unsupported 6-cation-layer HfO2 (110) slab cleaved from the tetragonal P42/nmc phase, indexed on a 3.6 × 3.6 × 5.2 Å cell, with 2 × (O replaced by NH) on each face per 26 Å² cell
functional: r2SCAN on r2SCAN+rVV10 geometries
remark: not checked against measurements; it may have no barrier to the lower form; the bare film was held to its symmetry; only metastable
E(products) − E(reactants) per O replaced by NH when the bare slab reacts with NH3 and liberates H2O: 1.018 eV

Pca2_1 Hf0.5Zr0.5O2 (011) slab in vacuum (8 cation layers), polar axis c, Hf and Zr in alternate planes, with 1 HCl taken up on each face per 37 Å² cell
functional: PBEsol on r2SCAN+rVV10 geometries
remark: not checked against measurements; includes the effect of the field from its faces' net charge; it may have no barrier to the lower form; rough, as the bare film leaves this phase; only metastable
adsorption energy per HCl relative to the bare film (negative if favorable): -1.111 eV

unsupported c-ZrO2(111) film (P-43m, 5 cation layers), with 2 H2O taken up on each face per 45 Å² cell
functional: r2SCAN+rVV10
remark: this method missed its lab check; the film left that phase as it relaxed, and what it became depends on the search; the bare film was held to its symmetry
adsorption energy per H2O relative to the bare film (negative if favorable): -1.478 eV